Simulation summary

DFT-PBE run on Cd3O4Zn (P-43m), V_{Cd}⁰, 32-atom supercell finished: M_tot per cell = 1.996 Bohr magnetons, largest on-site spin moment = 0.248 Bohr magnetons
DFT-PBEsol run on L12 Ni3Pt (Pm-3m) finished: spin polarisation in the vicinity of the Fermi level = -51.34 %, modulus of rigidity (Hill average) = 104.0 GPa, VRH Young's modulus = 272.3 GPa, largest on-site spin moment = 0.720 Bohr magnetons, mixing energy relative to Pt and Ni in the Fm-3m structure = -62.26 meV atom⁻¹
DFT-PBE run on Al6Cu(100) slab (C2/m), d_slab = 4.4 Å finished: surface energy σ = 0.99 J/m^2
DFT (LDA) run on CuO (P4_2/mmc), N_{O}, 1/16 substitution finished: energy of substitution = 2.60 eV